Simulation summary

Task: estimate the r2SCAN+D3(BJ) result for C5H5ClIN (space group P21/m, No. 11) ([001] axis strained uniaxially by -0.75%).
Answer: hole effective mass (harmonic mean over directions) 3.375 m₀

Task: estimate the GGA-PBEsol result for ordered Mg0.25Zn0.75Se (space group P-4m2, No. 115).
Answer: hole effective mass (harmonic mean over directions) 0.284 m₀, G_VRH 23.91 GPa, Young's modulus (Voigt–Reuss–Hill average) 63.39 GPa, elastic stiffness constant C11 101.0 GPa and elastic stiffness constant C12 30.10 GPa

Task: estimate the r²SCAN result for Al2Ga3P4As (space group R3m, No. 160).
Answer: hole effective mass (harmonic mean over directions) 0.293 m₀

Q: What does r²SCAN give for K2PdZn2Cl8 (potassium palladium zinc chloride) (space group C2/m, No. 12) (remark: doubtful: it relaxed to a cell whose proportions differ from the given one's by over 8%)?
A: The hole effective mass (harmonic mean over directions) is 2.405 m₀.

Task: estimate the GGA-PBEsol result for La3CuHfSe7 (space group P63) (remark: doubtful: it relaxed to a cell whose proportions differ from the given one's by over 8%).
Answer: hole effective mass (harmonic mean over directions) 1.105 m₀

Task: estimate the vdW-DF result for Zn3SSeTe (space group Imm2, No. 44) (+3% uniaxial deformation along [010], cell otherwise fixed).
Answer: hole effective mass (harmonic mean over directions) 0.270 m₀

Task: estimate the GGA-PBEsol result for Na2I3BrF2 (space group I4mm, No. 107).
Answer: hole effective mass (harmonic mean over directions) 0.914 m₀, G_VRH 6.49 GPa, Young's modulus (Voigt–Reuss–Hill average) 17.32 GPa, elastic stiffness constant C11 23.90 GPa and elastic stiffness constant C12 22.12 GPa

Task: estimate the WC result for Cs2TlPO4 (space group Imm2, No. 44) (remark: doubtful).
Answer: hole effective mass (harmonic mean over directions) 2.265 m₀